Calculated properties

* LiLuMg18Se16S4 (space group P4/mmm): r2SCAN with independent particles and G0W0's gap, where absorption reaches 1 per μm (remark: 0.67 eV above the gap) optical absorption edge taken at α = 1 μm⁻¹ 4.35 eV
* LiBO2 (space group Cmc21): G₀W₀@r2SCAN calculated E_g,dir − E_g (G0W0, no excitonic effects) 0.00 eV
* Sr4Ca5MgTe10 (space group R-3m): r2SCAN meta-GGA ΔH_f -1.86 eV per atom
* hafnium pentatelluride (HfTe5) (space group Cmcm): r2SCAN+D4 rigidity modulus 12 GPa, elastic modulus (E) 30 GPa
* NaTiOF3 (space group Cmc21): r2SCANh ΔH_f -3.43 eV per atom
* r-boron nitride, carriers: holes: PBEsol, with the gap widened to HSE06's electronic part of the relative permittivity after widening the bandgap to that of HSE06 3.6, static dielectric constant ε_0 with a scissor correction to the HSE06 gap 4.8
* wurtzite beryllium telluride: r2SCAN meta-GGA ΔH_f -0.46 eV per atom
* (102)-oriented CuPN2 surface (space group I-42d): r2SCAN+rVV10 workfunction 5.54 eV
* PtI2 (space group Pnnm), temperature: 300: Boltzmann equation in r2SCAN+rVV10 (remark: relaxed again to an a axis 6% shorter than its try's) mean κ_lat at T = 300 K obtained by solving the phonon Boltzmann equation with r2SCAN force constants 2.11 W m-1 K-1, κ_lat along the lowest-conductivity axis (T = 300 K, BTE, r²SCAN) 0.36 W m-1 K-1, κ_L,max/κ_L,min at 300 K (r2SCAN, BTE) 15.74, average relative linewidth ⟨Γ/ω⟩ at 300 K from the r2SCAN phonon Boltzmann equation 3.48 %, off-diagonal share of the lattice thermal conductivity at 300 K from r2SCAN Boltzmann transport 2.62 %
* (201)-oriented K3AgAl4O8 surface (space group P21): r2SCAN+rVV10 (remark: may be polar) E_surf 1.18 J m-2
* MgRhIn (space group P-62m): r2SCAN meta-GGA ΔH_f -0.42 eV per atom
* KNbTe2 (space group P-6m2): r2SCAN+rVV10 calculated VBM–CBM gap 0.76 eV